DFT results

We ran r2SCAN on SrIr₂P₂ [P3₂21, #154] and found that its root-mean-square displacement of Sr along one axis at 298 K is 0.083 Å, its root-mean-square displacement of Ir along one axis at 298 K is 0.064 Å and its root-mean-square displacement of P along one axis at 298 K is 0.068 Å.